[r²SCAN] Ti2NiAl3 in R-3m, no. 166: ΔEf = -0.53 eV per atom
[GGA-PBEsol] In5N2PAs2 in Cm, no. 8: ΔEf = 0.01 eV per atom
[PET-MAD-S 1.6 (machine-learned potential)] NbCu in P4/mmm, no. 123: ΔEf = 0.08 eV per atom
[PET-OMat-S (machine-learned potential)] CrNi4 in I4/m: ΔEf = -0.02 eV per atom
[HSE] Mg4STeSe2 in Amm2: ΔEf = -1.32 eV per atom
[GGA-PBEsol] TlRbBi2S4 in C2, no. 5: ΔEf = -0.54 eV per atom
[r²SCAN] MgAl2Te4 in P-42m, no. 111: ΔEf = -0.70 eV per atom
[GGA-PBEsol] LaAu5F8 in I-4m2: ΔEf = -1.42 eV per atom
[r2SCAN+rVV10] Ca2MgAsSb in Cmc2_1, no. 36 (remark: doubtful: it includes the strain energy of another functional's geometry): ΔEf = -1.15 eV per atom
[AM05] Sr2YS3 in P-3m1, no. 164: ΔEf = -2.20 eV per atom
[PET-MAD-S 1.6 (machine-learned potential)] NbCu2 in Immm (remark: doubtful: it relaxed to a cell whose proportions differ from the given one's by over 8%): ΔEf = 0.08 eV per atom
[WC] Sc3CoAl3SiGe in P-6: ΔEf = -0.77 eV per atom
[AM05] ScRu2P2 in I4/mmm (remark: doubtful: it includes the strain energy of another functional's geometry): ΔEf = -1.02 eV per atom
[GAM] Ta3Ga2B2 in Immm: ΔEf = -0.29 eV per atom
[r²SCAN] La2RuAlO6 in R-3: ΔEf = -2.97 eV per atom
[r²SCAN] MgCd3S3Te in Pmn2_1, no. 31: ΔEf = -0.93 eV per atom
[LDA] MoPt6Zn in P4/mmm, no. 123 (remark: doubtful: it includes the strain energy of another functional's geometry): ΔEf = -0.34 eV per atom
[HSE] TaNb2N in C2/m: ΔEf = -0.73 eV per atom
[vdW-DF3-opt2] CsIn4Br5 in I4/m: ΔEf = -1.09 eV per atom
[LDA] Y2CuTe in R3m, no. 160: ΔEf = -0.71 eV per atom
[GGA-PBEsol] MgCd2O3 in Cc, no. 9: ΔEf = -1.55 eV per atom
[GGA-PBEsol] Al3Pt in Pm-3m, no. 221: ΔEf = -0.47 eV per atom
[GGA-PBEsol] YSc2GaN4 in Pmm2, no. 25: ΔEf = -1.31 eV per atom
[vdW-DF3-opt2] Mg3CdSe4 in Cmmm: ΔEf = -1.08 eV per atom
[GGA-PBEsol] oxide argyrodite Li6PO5Br: ΔEf = -2.23 eV per atom
[TM] CsAgSn2O3 in C2 (remark: doubtful: it includes the strain energy of another functional's geometry): ΔEf = -1.06 eV per atom
[GGA-PBEsol] HfTi2Au in P4/mmm, no. 123: ΔEf = -0.24 eV per atom
[HSE] CdHg3Zn2Se6 in Cm, no. 8: ΔEf = -0.55 eV per atom
[r²SCAN] BaCa4Te5 in C2/m: ΔEf = -1.94 eV per atom
[GGA-PBEsol] CdLaAuGa in F-43m, no. 216: ΔEf = -0.55 eV per atom
[GGA-PBEsol] IrRhZnSn in F-43m, no. 216: ΔEf = -0.32 eV per atom
[mBEEF] CaMgAsI in R-3m, no. 166 (remark: doubtful: it includes the strain energy of another functional's geometry): ΔEf = -1.39 eV per atom